band-to-band tunnelling in the simulated diode, from HSE06-matched PBE bands run on 1.8 µm thick GaP layer with a doping concentration of 1 × 10¹⁶ cm⁻³ (remark: an upper limit) finished: log₁₀ J_tun at breakdown = -20 A/cm²
VASP (mBJ) run on doped Ga4As3P layer (d = 0.64 µm, N = 1·10¹⁵ cm⁻³) (remark: an upper limit) finished: log₁₀ J_tun at breakdown = -20 A/cm²
VASP (PBE) run on 0.65 µm of AlSb, doped to 1e15 cm⁻³ (remark: an upper limit) finished: log₁₀ J_tun at breakdown = -20 A/cm²
VASP (mBJ) run on 1.1 µm of AlAs, doped to 1e15 cm⁻³ (remark: an upper limit) finished: log₁₀ J_tun at breakdown = -20 A/cm²